{"formula": "aqueous-phase H2O2 oxidation of the Si(SiH3)(OH)2-SiH3 cluster model of Si at its Si-Si bond", "case": "microsolvated with 1 extra H2O, 1 mol·L⁻¹ etchant, oxidation in several steps", "xc": "B3LYP-D4/C-PCM", "remark": "this method missed its lab check", "Gibbs energy rise at 25 °C (between the two points that set ωB97M-V's barrier) [kJ/mol]": 109.6}
{"formula": "aqueous oxidation of the Si-Si bond of SiH-Si at a corner of a ten-atom cage cut from silicon and capped with H, as on a (111) face (a cluster model of silicon) by H2SO5", "case": "3 more explicit waters, c(etchant) = 1 mol/L, etchant preassembled, oxidation in one step", "xc": "B3LYP-D4/C-PCM", "remark": "this method missed its lab check", "Gibbs energy rise at 25 °C (between the two points that set ωB97M-V's barrier) [kJ/mol]": 131.5}
{"formula": "the aqueous oxidation of the Ge-Ge bond of Ge(GeH3)2(OH)-GeH3 (a cluster model of germanium) by H2O2 with NH3", "case": "3 further explicit waters, etchant at 1 mol/L, its parts already together, multistep oxidation", "xc": "B3LYP-D4/C-PCM", "remark": "this method missed its lab check; ωB97M-V's barriers for Ge and SiGe are far above those from measured etch rates", "Gibbs energy rise at 25 °C (between the two points that set ωB97M-V's barrier) [kJ/mol]": 96.1}
{"formula": "the aqueous cleavage of the Si-N bond of Si(NH2)3-NH2 (a cluster model of silicon nitride) by OH⁻", "case": "6 further explicit waters, etchant at 1 mol/L, associative path", "xc": "B3LYP-D4/C-PCM", "remark": "this method missed its lab check; ωB97M-V's Si-N barriers are far below those from measured etch rates", "Gibbs energy rise at 25 °C (between the two points that set ωB97M-V's barrier) [kJ/mol]": 55.0}
{"formula": "the aqueous oxidation of the Si-Si bond of SiH(OH)2-SiH3 (a cluster model of silicon) by peracetic acid with HF", "case": "3 further explicit waters, etchant at 1 mol/L, its parts already together, multistep oxidation", "xc": "B3LYP-D4/C-PCM", "remark": "this method missed its lab check", "Gibbs energy rise at 25 °C (between the two points that set ωB97M-V's barrier) [kJ/mol]": 46.6}
{"formula": "Ge–O bond cleavage in Ge(OGeH3)2(OH)-OGeH3 (a cluster model of GeO2) by HCl in aqueous solution", "case": "associative reaction path, 1 M etchant as a preformed complex, 3 added explicit waters", "xc": "B3LYP-D4/C-PCM", "remark": "this method missed its lab check", "Gibbs energy rise at 25 °C (between the two points that set ωB97M-V's barrier) [kJ/mol]": 23.9}
{"formula": "the aqueous cleavage of the Si-N bond of Si(NH2)2F-NH2 (a cluster model of silicon nitride) by water (helped by H3PO4)", "case": "3 further explicit waters, etchant at 1 mol/L, associative path", "xc": "B3LYP-D4/C-PCM", "remark": "this method missed its lab check; another of the molecules may react from a side branch more easily; ωB97M-V's Si-N barriers are far below those from measured etch rates", "Gibbs energy rise at 25 °C (between the two points that set ωB97M-V's barrier) [kJ/mol]": 46.1}
{"formula": "Si–N bond scission by N(CH3)4⁺/OH⁻ in water for the Si(OH)3-NHSi(OH)3 cluster model of silicon nitride", "case": "associative reaction path, 1 M etchant as a preformed complex, 3 added explicit waters", "xc": "B3LYP-D4/C-PCM", "remark": "this method missed its lab check; ωB97M-V's Si-N barriers are far below those from measured etch rates", "Gibbs energy rise at 25 °C (between the two points that set ωB97M-V's barrier) [kJ/mol]": 72.3}